Simulation summary

Formula  Space group  System  Functional  Remark  Result  measured
CaIn4Pb5  Cmmm, orthorhombic  -  r²SCAN  -  net magnetic moment μ 0.00 μB per atom  -
Al2SiO5  I41/amd  -  r²SCAN  -  density 3.38 g cm⁻³; cohesive energy 6.45 eV/atom  Al2SiO5 (andalusite, Pnnm): density 3.2 g/cm³
Li2Be2S3  R-3m, rhombohedral  -  HSE06+D3  -  formation energy -1.14 eV/atom  -
Pd6TeO8  Fm-3m, cubic  -  HSE  -  calculated Eg^dir 1.43 eV  -
Sc3B3N  Cmcm  (010) surface  GGA-PBEsol  -  γ_surf 1.34 J m-2  -
Y2RuB6  Pbam, orthorhombic  (311)-oriented surface  r²SCAN  -  WF 3.74 eV  -
NiRh3O6  R3, rhombohedral  -  r²SCAN  -  B0 234 GPa  -
MnF2  C2/m, monoclinic  -  r2SCAN+U  -  shear modulus μ 34.9 GPa; modulus of elasticity 93.4 GPa  MnF2 (rutile, P42/mnm): shear modulus 30.8 GPa (298 K, Hill average from single-crystal elastic constants, ultrasonic pulse)
TlBiTe2  R-3m, rhombohedral  -  r2SCAN+rVV10  without LO-TO splitting  highest phonon wavenumber at q = 0 (without LO–TO splitting) 111 cm⁻¹  -
Mg3B4O  R-3m  (01-15) surface  r²SCAN  -  WF 3.45 eV  -
Gd2Ir3Zn  R-3m, rhombohedral  -  r²SCAN  -  net magnetic moment μ 2.39 μB per atom  -
ZrV  Pm-3m  -  r²SCAN  -  vF (rms) 4.24 10⁵ m/s; Drude plasma frequency for E ∥ a 3.33 eV; plasma frequency along the b axis 3.33 eV; unscreened plasma frequency along c 3.33 eV  -
2H-TaTe2  -  -  r2SCAN+rVV10  -  majority-minus-minority spin polarisation of the current 0.00 %; vF (rms) 1.29 10⁵ m/s; lowest plasma frequency ωp along any direction 0.32 eV; ρλ product 686.0 10⁻¹⁶ Ω m²; (ρλ)_min (best transport axis) 624.3 10⁻¹⁶ Ω m²; resistivity scaling figure of merit ρ0 × λ (worst axis) 855.0 10⁻¹⁶ Ω m²  -
clinopyroxene ZnSiO3  -  -  r²SCAN  -  calculated Eg^dir 4.34 eV  -
Be3Se2S  Cmc21, orthorhombic  -  HSE  -  calculated energy gap 4.23 eV  -
CaPtAuRhO6  P2/m  -  r²SCAN  -  formation energy -1.21 eV/atom  -
Bi4W2O11Te  P2/c  -  r2SCANh  -  calculated Eg^dir 1.39 eV; density 9.01 g cm⁻³; formation energy with respect to competing phases 40 meV per atom  -
Tb11CdAuGe11O42  P-3m1  element: Ge  r2SCAN, harmonic  -  lowest optical phonon frequency ω_opt(Γ) in r2SCAN (< 0 if imaginary) 56 cm⁻¹; r2SCAN maximum zone-center phonon frequency without the nonanalytic correction 778 cm⁻¹; lowest wavenumber of the cell-doubling phonons calculated with r2SCAN (negative if imaginary) 35 cm⁻¹; frequency of the most unstable phonon mode from r2SCAN (negative, or 0 if all modes are stable) 0 cm⁻¹; max. phonon freq. (r2SCAN) 780 cm⁻¹; ⟨ωph⟩ (r2SCAN) 374 cm⁻¹  -
Ba2SrNi3O9  R-3c  temperature: 600, bands: hse06, carriers: electrons, doping: 19  AMSET without the carriers' screening of phonons (r2SCAN's bands fitted to HSE06's, with spin-orbit coupling)  -  AMSET-calculated electron mobility μe at 600 K 1 cm²/(V s); μe (AMSET, 600 K, second-best axis) 1 cm²/(V s); Fröhlich scattering fraction for electrons in the impurity-free crystal at 600 K 98 %; polar optical phonon scattering rate of electrons in the pure crystal at 600 K 378.3 per ps; μe (n = 10¹⁹ cm⁻³, 600 K, AMSET) 1 cm²/(V s); n-type electrical conductivity from AMSET at a carrier density of 10¹⁹ cm⁻³ and T = 600 K 1 S/cm  -
B3 AlP  -  -  r²SCAN  -  shear modulus μ 52 GPa; modulus of elasticity 130 GPa  -
HgGaF5  C2/c, monoclinic  -  r²SCAN  -  density 6.23 g cm⁻³; formation energy with respect to competing phases 28 meV per atom; cohesive energy 3.42 eV/atom  -
VS3  P1, triclinic  -  r²SCAN  -  net magnetic moment μ 0.00 μB per atom  -
KNa2As  Fm-3m, cubic  -  r2SCAN+rVV10  -  net magnetic moment μ 0.00 μB per atom  -
YScO3  P63cm, hexagonal  (11-20)-oriented surface  r²SCAN  -  ionization potential 5.95 eV  -
BaZrBO4F  Pm, monoclinic  -  a learned potential, harmonic, on a structure that the potential relaxed and DFT didn't  -  lowest zone-center optical phonon frequency (MLIP, imaginary shown as negative) 66 cm⁻¹; highest zone-centre mode wavenumber from an ML force field neglecting LO/TO splitting 1291 cm⁻¹; MLIP-predicted frequency of the softest cell-doubling mode (negative for an unstable mode) -95 cm⁻¹; wavenumber of the largest imaginary mode from a machine-learned force field (written as negative, 0 if absent) -95 cm⁻¹; phonon ω_max (MLIP) 1436 cm⁻¹  -
Ca5BiO5  P4/mmm, tetragonal  -  rev-vdW-DF2  -  net magnetic moment μ 0.00 μB per atom  -
TiGeO4  I-4m2, tetragonal  temperature: 300, grain: 20  Boltzmann equation in PET-MAD, on a structure that the potential relaxed and DFT didn't  -  average lattice thermal conductivity at 300 K for a grain size of 20 nm (BTE, machine-learning potential) 7.47 W/(m·K)  -
Mg2Pd  P6222  -  r²SCAN  -  plasma frequency anisotropy ωp,mid/ωp,max along the principal axes 0.96; solar absorptance αs (flat surface) 29 %; visible light transmittance of a film 10 nm thick 31 %; Q_LSP (−ε′/ε″) at 300 nm 0.67; optical reflectivity at a wavelength of 300 nm 52 %; polarization contrast in reflectance at 300 nm 2 points  -
Ba4Pt5Cd  C2/m, monoclinic  -  r2SCAN with the coupling to phonons  -  γ (r2SCAN) 5.37 mJ/(mol K²)  -
AlO(OH)  R3m, rhombohedral  -  r²SCAN  -  net magnetic moment μ 0.00 μB per atom  -
LiGa6Si  Cmce, orthorhombic  (021)-oriented surface  r2SCAN+rVV10  -  γ_surf 1.03 J m-2  -
CuBe2BSe4  I-42m, tetragonal  temperature: 300  Boltzmann equation in the hybrid HSE06  -  directionally averaged HSE06 κL at 300 K 18.3 W/(m·K); lowest directional lattice thermal conductivity at 300 K from the Boltzmann transport equation with HSE06 18.08 W/(m·K); lattice thermal conductivity anisotropy ratio κ_max/κ_min at 300 K (BTE, HSE06) 1.04; average phonon linewidth-to-frequency ratio at 300 K from the Boltzmann transport equation with HSE06 0.62 %; wave-like tunneling fraction of κL at 300 K from the Boltzmann transport equation with HSE06 0.62 %  -